Simulation summary

At the r2SCAN meta-GGA level, the Mg–W complex (Mg_In–W_In) in bixbyite In2O3 (Ia-3, cubic) (in its lowest form at each charge) (remark: not checked against measurements) shows a relaxation volume (charge +2, Fermi level at the valence band top) of -5.9 Å³, a relaxation volume (charge +2, Fermi level at the conduction band bottom) of 4.9 Å³, a slope of the formation energy with tensile biaxial strain in the (001) plane (charge +2, Fermi level at the valence band top, minimum over orientations) of 51 meV/%, a slope of the formation energy with tensile biaxial strain in the (001) plane (charge +2, Fermi level at the valence band top, maximum over orientations) of 74 meV/%, a slope of the formation energy with tensile strain under uniaxial stress along [110] (charge +2, Fermi level at the valence band top, minimum over orientations) of 12 meV/% and a slope of the formation energy with tensile strain under uniaxial stress along [110] (charge +2, Fermi level at the valence band top, maximum over orientations) of 28 meV/%.

At the HSE06 hybrid DFT level, Al on Si's site next to F on O's site in ZrSiO4 (I41/amd) (in its lowest form at each charge) (remark: not checked against measurements) shows a relaxation volume (charge 0) of 4.3 Å³, a slope of the formation energy with tensile biaxial strain in the (001) plane (charge 0) of -26 meV/%, a slope of the formation energy with tensile strain under uniaxial stress along [100] (charge 0, minimum over orientations) of -41 meV/% and a slope of the formation energy with tensile strain under uniaxial stress along [100] (charge 0, maximum over orientations) of 16 meV/%.

According to r2SCAN meta-GGA, the N–Ta complex (N_O–Ta_Hf) in ferroelectric orthorhombic HfO2 (in its lowest form at each charge) (remark: not checked against measurements) has a relaxation volume (charge +1, Fermi level at the valence band top) of -1.7 Å³ and a relaxation volume (charge +1, Fermi level at the conduction band bottom) of 0.1 Å³.

At the HSE06 hybrid DFT level, the Li–Zn complex (Li_Ga–Zn_Ga) in β-Ga2O3 (C2/m, monoclinic) (in its lowest form at each charge) (remark: the pair may not be bound; not checked against measurements) shows a relaxation volume (charge -2, Fermi level at the valence band top) of 6.7 Å³ and a relaxation volume (charge -2, Fermi level at the conduction band bottom) of -8.2 Å³.

At the r2SCAN meta-GGA level, interstitial He (He_i) diffusion in Ti (P6_3/mmc, hexagonal) (at the highest saddle for diffusion in three dimensions, He next to 4 Ti) (remark: rough, from a coarse k-mesh) shows a relaxation volume of 8.7 Å³.

At the r2SCAN meta-GGA level, the Si–vacancy complex (Si_Sb–v_Sb) in zincblende GaSb (in its lowest form at each charge) (remark: not checked against measurements) shows a relaxation volume (charge 0) of -29.3 Å³, a slope of the formation energy with tensile biaxial strain in the (001) plane (charge 0, minimum over orientations) of 80 meV/%, a slope of the formation energy with tensile biaxial strain in the (001) plane (charge 0, maximum over orientations) of 171 meV/%, a slope of the formation energy with tensile strain under uniaxial stress along [110] (charge 0, minimum over orientations) of 24 meV/% and a slope of the formation energy with tensile strain under uniaxial stress along [110] (charge 0, maximum over orientations) of 142 meV/%.

At the r2SCAN meta-GGA level, the N–vacancy complex (N_i–v_Y) in Al2Y (Fd-3m, cubic) shows a relaxation volume (192-site supercell) of 3.8 Å³, a distance from the defect atom to the nearest Al atom of 1.88 Å, a distance from the N defect atom to the center of the vacant site of 1.93 Å and a Bader charge of the N defect atom of -2.19 e.

According to DFT (PBEsol), an interstitial Pt atom in cubic BAs (in the lowest form on its migration path) (remark: not checked against measurements) has a relaxation volume (charge 0) of 23.1 Å³.

At the DD-r2SCAN level, Bi replacing In in zincblende InP (in its lowest form at each charge) shows a relaxation volume (charge +1, Fermi level at the valence band top) of 13.2 Å³, a relaxation volume (charge +1, Fermi level at the conduction band bottom) of 27.2 Å³, a slope of the formation energy with tensile biaxial strain in the (001) plane (charge +1, Fermi level at the valence band top) of -53 meV/% and a slope of the formation energy with tensile strain under uniaxial stress along [110] (charge +1, Fermi level at the valence band top) of -26 meV/%.

According to DFT (PBEsol), the Sn–vacancy complex (Sn_B–v_B) in cubic BN (in the lowest form on its migration path) (remark: not checked against measurements) has a relaxation volume (charge -2, Fermi level at the valence band top) of 16.5 Å³ and a relaxation volume (charge -2, Fermi level at the conduction band bottom) of 15.7 Å³.

At the r2SCAN meta-GGA level, an interstitial O atom in NbC (Fm-3m, cubic) (another low site, O takes a site of C and pushes that atom out, O next to 6 Nb and 1 C, host C displaced off the lattice sites, 0.36 Å from the nearest ideal C site) (remark: rough, from a coarse k-mesh) shows a relaxation volume of 10.4 Å³.

According to RPBE, one sulfur atom captured by a single vacancy in Ni (Fm-3m, cubic) (ferromagnetic, S next to 12 Ni) (remark: rough, from a coarse k-mesh) has a relaxation volume of 1.7 Å³.

According to HSE06 hybrid DFT, interstitial Ga in zinc-blende GaAs (F-43m) (in its lowest form at each charge) has a relaxation volume (charge +1, Fermi level at the valence band top) of 21.0 Å³, a relaxation volume (charge +1, Fermi level at the conduction band bottom) of 39.8 Å³, a slope of the formation energy with tensile biaxial strain in the (001) plane (charge +1, Fermi level at the valence band top) of -109 meV/% and a slope of the formation energy with tensile strain under uniaxial stress along [110] (charge +1, Fermi level at the valence band top) of -53 meV/%.

According to r2SCAN meta-GGA, the B–C complex (B_Si–C_Si) in zincblende SiC (in its lowest form at each charge) (remark: the pair may not be bound; not checked against measurements) has a relaxation volume (charge -1, Fermi level at the valence band top) of -15.7 Å³, a relaxation volume (charge -1, Fermi level at the conduction band bottom) of -15.2 Å³, a slope of the formation energy with tensile biaxial strain in the (001) plane (charge -1, Fermi level at the valence band top, minimum over orientations) of 298 meV/%, a slope of the formation energy with tensile biaxial strain in the (001) plane (charge -1, Fermi level at the valence band top, maximum over orientations) of 304 meV/%, a slope of the formation energy with tensile strain under uniaxial stress along [110] (charge -1, Fermi level at the valence band top, minimum over orientations) of 158 meV/% and a slope of the formation energy with tensile strain under uniaxial stress along [110] (charge -1, Fermi level at the valence band top, maximum over orientations) of 163 meV/%.

At the HSE06 hybrid DFT level, the C–Ge complex (C_O–Ge_Al) in corundum (Al2O3) (in its lowest form at each charge) (remark: not checked against measurements) shows a relaxation volume (charge -1, Fermi level at the valence band top) of 9.1 Å³, a relaxation volume (charge -1, Fermi level at the conduction band bottom) of 0.8 Å³, a slope of the formation energy with tensile biaxial strain in the (001) plane (charge -1, Fermi level at the valence band top) of -335 meV/%, a slope of the formation energy with tensile strain under uniaxial stress along [100] (charge -1, Fermi level at the valence band top, minimum over orientations) of -139 meV/% and a slope of the formation energy with tensile strain under uniaxial stress along [100] (charge -1, Fermi level at the valence band top, maximum over orientations) of -101 meV/%.

At the r2SCAN meta-GGA level, C on O's site next to Ti on Zr's site in monoclinic ZrO2 (P21/c) (in its lowest form at each charge) (remark: not checked against measurements) shows a relaxation volume (charge -2, Fermi level at the valence band top) of 4.4 Å³, a relaxation volume (charge -2, Fermi level at the conduction band bottom) of 4.2 Å³, a slope of the formation energy with tensile biaxial strain in the (001) plane (charge -2, Fermi level at the valence band top) of -57 meV/% and a slope of the formation energy with tensile strain under uniaxial stress along [100] (charge -2, Fermi level at the valence band top) of -97 meV/%.